Simulation summary

Formula, System, Theory, Remark, Arrhenius activation energy of the surface reaction starting from the adsorbed state at 250 °C [eV], "log10 of the first-order rate constant for reaction of the adsorbed species, in s⁻¹, at 250 °C", "lg(k_rev/s⁻¹), T = 250 °C", "log10 of the forward rate per site in s⁻¹ at 250 °C, ignoring the reverse reaction"
amorphous SiO2 with 4.1 OH/nm², "reaction O-H* + Ru(acac)2(CO)2 → O-Ru(acac)(CO)2* + Hacac (Ru(acac)2(CO)2 = bis(acetylacetonato)dicarbonylruthenium), 1.45 nm² supercell, gas pressure 10 Pa", transition-state theory on ωB97M-V//r²SCAN+rVV10, "r2SCAN+rVV10 missed its lab check on sticking probabilities; an approximate top, which may be no true saddle; crowded by its periodic images; one patch of a glass that a learned potential made; the saddle may be that of another motion; the slab has a lower form", 1.11, 1.8, 6.2, -2.0